Al(001) on top of YF3(001) by r2SCAN+rVV10 with HSE06 band edges => n-SBH 3.54 eV
film of P6/mmm La10Si8O3(10-10) on P3221 SiO2(10-10) by r2SCAN+rVV10 with HSE06 band edges (remark: this method failed a lab check: a barrier's change between two metals on one substrate) => n-SBH 3.00 eV, p-SBH 4.87 eV